Within DFT (r2SCAN), the coincidence interface of Si-terminated CoSi2(111) with Ti(0001) (coincidence lattice with 7:12 surface cells, θ = 10.9°, ε(Ti) = -2.2%, -2.2%) (remark: not checked against measurements; an idealized interface; the partner has distorted; the interface was relaxed in a higher electronic state; its electronic or magnetic state is unsure) is found to have a W_sep, cleavage plane in CoSi2 behind its interfacial layer of 3.36 J/m^2.

the coincidence interface of Si-terminated CoSi2(111) with β-Si3N4(0001) (4:1 coincidence cell, rotation angle 0°, Si3N4 strained by -1.2% and -1.2%) was studied in r²SCAN+rVV10 (remark: not checked against measurements; an idealized interface), where its W_sep, cleavage plane in CoSi2 behind its interfacial layer equals 3.60 J/m^2.